Computed values

crystal, system, theory, remark, result
N at the asymmetric 70° grain boundary (10 -6 -4 1)/(8 -6 -2 -9) in hcp Ru, "lowest arrangement found, 3.97 solute atoms per nm²", PBEsol + Landauer transport, the same calculation in r2SCAN missed its lab check on pure metals' clean boundaries; the solute changed the boundary's structure; a lower structure may exist, specific resistance added to the clean boundary's 0.078 fΩ m²; specific resistance 0.841 fΩ m²; mean electron reflection probability (incident from the (10 -6 -4 1) grain) 54.1 %; mean electron reflection probability (incident from the (8 -6 -2 -9) grain) 59.7 %; Landauer conductance per area 0.6767 ×10¹⁵ S/m²
interstitial O at the Σ = 51 asymmetric grain boundary (1 -4 0)/(-10 -2 7) (48.9°) in bcc-Mo, "site ranked 76 of 121 from the most stable by a learned potential, 0.81 solute atoms per nm²", PBEsol + Landauer transport, the same calculation in r2SCAN missed its lab check on pure metals' clean boundaries; the solute changed the boundary's structure, specific resistance added to the clean boundary's -0.033 fΩ m²; specific resistance 0.949 fΩ m²; mean electron reflection probability (incident from the (1 -4 0) grain) 55.5 %; mean electron reflection probability (incident from the (-10 -2 7) grain) 53.2 %; Landauer conductance per area 0.5723 ×10¹⁵ S/m²
Mn at the Σ7 (111) twist grain boundary in fcc Cu, "substituting for Cu, 2.58 solute atoms per nm²", LDA + Landauer transport, the same calculation in r2SCAN missed its lab check on pure metals' clean boundaries; the solute changed the boundary's structure; the functionals differ widely on the added resistance; what a magnetic solute adds depends strongly on the functional; may not be converged, specific resistance added to the clean boundary's 0.115 fΩ m²; specific resistance 0.218 fΩ m²; mean electron reflection probability 19.6 %; Landauer conductance per area 0.8974 ×10¹⁵ S/m²
O in an interstitial site of the Σ3 (111)[1-10] symmetric tilt boundary of CsCl-type RuAl, 1.62 solute atoms per nm², PBEsol + Landauer transport, the same calculation in r2SCAN missed its lab check on pure metals' clean boundaries; may not be converged, specific resistance added to the clean boundary's -0.31 fΩ m²; specific resistance 1.19 fΩ m²; mean electron reflection probability 62.2 %; Landauer conductance per area 0.5236 ×10¹⁵ S/m²
symmetric [1-10] tilt grain boundary on the (112) plane of C11b MoSi2 containing Cu in place of Mo, 2.44 solute atoms per nm², LAK + Landauer transport, "the same calculation in r2SCAN missed its lab check on pure metals' clean boundaries; the functionals differ widely on the added resistance; may not be converged; sensitive to the cell, as the crystal has few channels", specific resistance added to the clean boundary's 8.4 fΩ m²; specific resistance 24.8 fΩ m²; mean electron reflection probability 74.3 %; Landauer conductance per area 0.02993 ×10¹⁵ S/m²
B-doped Σ3 (111)[1-10] coherent twin grain boundary of fcc Ir, "interstitial, 1.3 solute atoms per nm²", PBEsol + spin-orbit coupling + Landauer transport, the same calculation in r2SCAN missed its lab check on pure metals' clean boundaries; the solute hardly binds there; the solute's site lies off the boundary plane; may not be converged, specific resistance added to the clean boundary's 0.032 fΩ m²; specific resistance 0.169 fΩ m²; mean electron reflection probability 23.5 %; Landauer conductance per area 1.388 ×10¹⁵ S/m²
(011) twin grain boundary in MnP-type NiSi decorated with interstitial O atoms, 1.51 solute atoms per nm², LAK + Landauer transport, the same calculation in r2SCAN missed its lab check on pure metals' clean boundaries; may not be converged, specific resistance added to the clean boundary's -0.14 fΩ m²; specific resistance 1.74 fΩ m²; mean electron reflection probability 49.3 %; Landauer conductance per area 0.2834 ×10¹⁵ S/m²
O interstitial at the asymmetric Σ75 (3 -4 0)/(2 -11 10) grain boundary in bcc W (52.2°), "site ranked 38 of 117 from the most stable by a learned potential, 0.66 solute atoms per nm²", PBEsol + Landauer transport, the same calculation in r2SCAN missed its lab check on pure metals' clean boundaries, specific resistance added to the clean boundary's 0.080 fΩ m²; specific resistance 1.55 fΩ m²; mean electron reflection probability (incident from the (3 -4 0) grain) 57.8 %; mean electron reflection probability (incident from the (2 -11 10) grain) 58.4 %; Landauer conductance per area 0.3739 ×10¹⁵ S/m²
Cl substituting for Sc at the Σ11 (113)[1-10] symmetric tilt grain boundary in L12 Al3Sc, 0.9 solute atoms per nm², LAK + Landauer transport, the same calculation in r2SCAN missed its lab check on pure metals' clean boundaries; may not be converged, specific resistance added to the clean boundary's -0.17 fΩ m²; specific resistance 1.60 fΩ m²; mean electron reflection probability 47.8 %; Landauer conductance per area 0.2979 ×10¹⁵ S/m²
symmetric Σ9 (221)[1-10] tilt boundary with S-for-Ni substitution in NiAl (CsCl prototype), 1.35 solute atoms per nm², PBEsol + Landauer transport, the same calculation in r2SCAN missed its lab check on pure metals' clean boundaries; a lower structure may exist; may not be converged, specific resistance added to the clean boundary's 0.090 fΩ m²; specific resistance 1.16 fΩ m²; mean electron reflection probability 55.1 %; Landauer conductance per area 0.4772 ×10¹⁵ S/m²
C at the Σ5 (310)[001] symmetric tilt grain boundary in fcc Rh, "interstitial, 4.38 solute atoms per nm²", LAK + Landauer transport, the same calculation in r2SCAN missed its lab check on pure metals' clean boundaries; the solute changed the boundary's structure; may not be converged, specific resistance added to the clean boundary's 0.102 fΩ m²; specific resistance 0.604 fΩ m²; mean electron reflection probability 59.0 %; Landauer conductance per area 0.9768 ×10¹⁵ S/m²
Ta substituting for Cu at the (101)[010] symmetric tilt grain boundary in θ-CuAl2, 1.08 solute atoms per nm², LAK + Landauer transport, the same calculation in r2SCAN missed its lab check on pure metals' clean boundaries; a lower structure of the clean boundary exists; may not be converged, specific resistance added to the clean boundary's 0.249 fΩ m²; specific resistance 0.926 fΩ m²; mean electron reflection probability 47.0 %; Landauer conductance per area 0.5077 ×10¹⁵ S/m²
Ag-for-Ti substitution at the (011) twin boundary of C54-TiSi2, "3.53 solute atoms per nm², with a the shortest axis and c the longest", LAK + Landauer transport, the same calculation in r2SCAN missed its lab check on pure metals' clean boundaries; may not be converged, specific resistance added to the clean boundary's 2.9 fΩ m²; specific resistance 3.71 fΩ m²; mean electron reflection probability 69.5 %; Landauer conductance per area 0.1875 ×10¹⁵ S/m²